DFT results

Q: What does HSE06 give for AgCuGa2Se4 (space group I-4)?
A: The high-frequency dielectric constant is 7.42, the index of refraction is 2.72, the birefringence δ is 0.002, the below-gap reflectance is 0.214 and the electronic polarizability is 30.3 Å³ per formula unit.

Task: estimate the r2SCAN and r2SCAN+rVV10 result for C4H3Cl4O4Rb (space group P-1).
Answer: high-frequency dielectric constant 2.56, lattice contribution to the static dielectric constant 1.16, index of refraction 1.60, birefringence δ 0.121, below-gap reflectance 0.053 and electronic polarizability 19.8 Å³ per formula unit

Task: estimate the HSE06 result for K3HSe2O8 (space group #15).
Answer: high-frequency dielectric constant 2.38, index of refraction 1.54, birefringence δ 0.030, below-gap reflectance 0.045 and electronic polarizability 16.2 Å³ per formula unit

Task: estimate the r²SCAN result for calcium ferrite-type SrIn2O4.
Answer: high-frequency dielectric constant 4.19, lattice contribution to the static dielectric constant 9.09, index of refraction 2.05, birefringence δ 0.047, below-gap reflectance 0.118 and electronic polarizability 11.4 Å³ per formula unit

Task: estimate the r2SCAN and r2SCAN+rVV10 result for Cu3NbTe3Se (space group #160).
Answer: high-frequency dielectric constant 8.87, lattice contribution to the static dielectric constant 0.33, index of refraction 2.98, birefringence δ 0.104, below-gap reflectance 0.247 and electronic polarizability 34.4 Å³ per formula unit

Task: estimate the HSE06 result for tantalum vanadium oxide (Ta2VO6) (space group #162).
Answer: high-frequency dielectric constant 4.72, index of refraction 2.17, birefringence δ 0.272, below-gap reflectance 0.137 and electronic polarizability 14.0 Å³ per formula unit

Q: What does r2SCAN+U and HSE06 give for K2MnNb6Cl18 (space group R-3)?
A: The high-frequency dielectric constant is 4.41, the lattice contribution to the static dielectric constant is 5.12, the index of refraction is 2.10, the birefringence δ is 0.007, the below-gap reflectance is 0.126 and the electronic polarizability is 79.2 Å³ per formula unit.

Task: estimate the HSE06 result for zinc beryllium telluride (ZnBeTe2) (space group #33).
Answer: high-frequency dielectric constant 7.05, index of refraction 2.65, birefringence δ 0.043, below-gap reflectance 0.205 and electronic polarizability 16.0 Å³ per formula unit